Calculated properties

1. trigonal Ag1 Au3 Bi2 In2 Sn2 (space group P3m1): PET-MAD-S 1.6 (machine-learned potential) highest Gamma-point phonon wavenumber of the calculated cell 163.8 cm⁻¹
2. monoclinic Hf10 Ni1 Pd1 (space group C2/m): MVS density of states N(E) averaged over approximately EF ± 0.4 eV 0.998 states/eV per atom
3. Mo4SSe5Te2 (space group P3m1), neutral Mo vacancy (site 3 of 4), 36-atom cell: SCAN+rVV10 (remark: doubtful: the moment doesn't fit the electron count, so bands are partly filled on this k-mesh) total spin magnetic moment of the cell 1.108 Bohr magnetons, highest spin magnetic moment among all atomic sites 0.143 Bohr magnetons
4. Ca1 I1 Te1 Tl1, substitutional selenium impurity at the iodine site (Se_I) in a sheet, on 1 of 9 sublattice sites: DFT-PBEsol substitution energy E_sub 1.9 eV
5. orthorhombic O8 Ti3 W1 (space group Pmm2), neutral interstitial fluorine atom (F_i), periodic cell with 24 atoms: r²SCAN+rVV10 density of states N(E) averaged over approximately EF ± 0.4 eV 0.250 states/eV per atom, spin polarisation of the electronic states near the Fermi level 38.92 %, total spin magnetic moment of the cell 2.764 Bohr magnetons, highest spin magnetic moment among all atomic sites 0.503 Bohr magnetons
6. monoclinic Al5 Ga1 S6 (space group Cm): TASK harmonic average of the effective mass of holes over crystal directions 1.325 m0
7. TiPd2Au4 (space group C2/m), (100) surface, 4.5 Å film: DFT-HSE06 density of states N(E) averaged over approximately EF ± 0.2 eV 0.345 states/eV per atom
8. Zr3TiB2 (space group Cm): rSCAN (remark: doubtful: it includes the strain energy of another functional's geometry) formation energy -0.5 eV per atom
9. tetragonal As2 In4 P1 Sb1 (space group P-4m2), substitutional selenium impurity at the phosphorus site (Se_P), on 1 of 4 sublattice sites: DFT-PBEsol substitution energy E_sub -0.2 eV
10. trigonal Nb1 S1 (space group P3m1), substitutional lead impurity at the niobium site (Pb_Nb), on 1 of 18 sublattice sites: AM05 density of states N(E) averaged over approximately EF ± 0.4 eV 0.629 states/eV per atom
11. RuB (space group Immm), (010) surface, 7.4 Å film: DFT-HSE06 (remark: doubtful: it includes the strain energy of another functional's geometry) surface energy 3.5 J/m²
12. Ge2Sb4STe7 (space group Pm), sheet, 1 layer: r²SCAN+rVV10 (remark: doubtful) conduction band minimum below the vacuum level 5.0 eV